Computed values

cubic RuBe4Si (space group F-43m) by DFT-HSE06 -> computed lowest direct bandgap 0.40 eV
orthorhombic MgScTe2 (space group Pmma) by DFT-r2SCAN -> incompressibility 57 GPa
IrVO4 (space group C2/m) by r²SCAN+U -> atomic volume 12.4 Å^3/atom
cubic Co17Al15 (space group Fm-3m), gap: HSE06, wavelength: 248, period: 100, width: 30, height: 180 by r²SCAN, with independent particles -> optical constant n of the film at a wavelength of 248 nm 2.85, thin-film extinction coefficient (k) at λ = 248 nm 1.56
rhombohedral Si2B3O7N (space group R32) by DFT-r2SCAN -> total magnetic moment per atom 0.00 μB/atom
tetragonal K3(O2)I (space group P4/mmm) by HSEsol -> computed energy gap 2.65 eV
CaSc2Hf3Pt4Sn3Bi2Te (space group P-4m2) by DFT-r2SCAN -> formation energy per atom -1.11 eV per atom
monoclinic Cd2GaAlSb2Te2 (space group Pm) by r²SCAN+rVV10 -> crystallographic density Dx 5.42 g/cm^3, E_hull (compound itself excluded from the hull) 19 meV atom⁻¹, cohesive energy 2.85 eV per atom
hexagonal Mg3HfNi8Ga4 (space group P-6m2) by r²SCAN, at 300 K with vibrations -> r2SCAN volume at 300 K including vibrational effects 14.09 Å^3/atom
zincospiroffite (Zn2Te3O8), (111) slab by DFT-r2SCAN -> VBM depth below vacuum 6.53 eV
Lu4Pt3P4 (space group P-43m) by r²SCAN+rVV10 -> total magnetic moment per atom 0.00 μB/atom
orthorhombic Ge2SeS (space group Pmc2_1), temperature: 900, bands: hse06, carriers: electrons, doping: 19 by phonons at Γ and the response to a field (r²SCAN) -> static dielectric constant used in AMSET 16.1, effective POP energy 28 meV